DFT results

Q: What does r2SCAN+rVV10 give for Hf2NiTe2 (space group P63/mmc)?
A: The ΔH_f is -0.43 eV atom⁻¹.

Q: What does r²SCAN give for NiPaSi (space group P-3m1)?
A: The ΔH_f is -0.71 eV atom⁻¹.

Q: What does r²SCAN give for BaBr2·2H2O (space group C2/c)?
A: The ΔH_f is -1.57 eV atom⁻¹.
In experiments on it, the formation enthalpy is -1356 kJ/mol for BaBr2(H2O)2, or -1.562 eV/atom (monoclinic).

Task: estimate the r2SCAN+rVV10 result for AlSeCl (space group Pnma).
Answer: ΔH_f -1.38 eV atom⁻¹